monoclinic indium monoselenide (C2/m), ε_biax = -0.75% in the (100) plane by optB88-vdW (remark: doubtful: it relaxed to a cell whose proportions differ from the given one's by over 8%) → V/N 27.1 A^3/atom
HfAuIn (F-43m) by PET-OMAD-S (machine-learned potential) (remark: without LO-TO splitting) → highest-frequency Γ mode without LO–TO splitting 163 cm-1
tetragonal PbSnAs2 (I-42d), at the lattice parameters of CdSnAs2 by TASK → DOS within ~0.2 eV of EF 0.115 states/eV per atom
trigonal In6P3AsSb2 (P3m1) by PBEsol (remark: without LO-TO splitting) → highest-frequency Γ mode without LO–TO splitting 310 cm-1
orthorhombic Zr3Nb3Ir2 (Pmm2) by r2SCAN → ρ_calc 10.63 g/cm^3, nearest-neighbor distance averaged over all atoms 2.686 Å, length of lattice vector a 5.223 Å, lattice constant b 5.320 Å, length of lattice vector c 5.267 Å, ⟨d⟩ from the Zr site to its 14 NNs 3.064 Å
tetragonal TaPt2Ni (I-4m2) by PBEsol → Debye temperature from elastic constants 337.4 K
orthorhombic HfSi2GeO8 (Cmm2) by evGW0@r²SCAN → theoretical direct gap Eg,dir 5.517 eV
rhombohedral ZrSn3S8 (R-3m) by r²SCAN+rVV10 (remark: doubtful: it includes the strain energy of another functional's geometry) → heat of formation -0.84 eV per atom
hexagonal RbKLiP (P6_3mc) by HSE06 → electron effective mass m* 0.20 m_e
tetragonal CaWS4 (I4_1/a) by PBEsol → V/N 23.3 A^3/atom
cubic Ga4Bi3Sb (P-43m) by mBEEF → V/N 31.2 A^3/atom
tetragonal AlGaSe5 (I-4), at p = 2 GPa by r2SCAN → volume change -6.769 %